Computed values

When interstitial H in Ag3PSe4 in Pmn21 is calculated with the study of a defect (r2SCAN, against HSE06's band edges), the defect formation energy E_f (E_F at midgap, most favorable chemical potentials) is 1.53 eV.

We ran RPBE on the Mn3Fe2Si3(0001) surface in P63/mcm (slab: large) and found that its DFT-RPBE adsorption energy E_ads of O is -0.341 eV.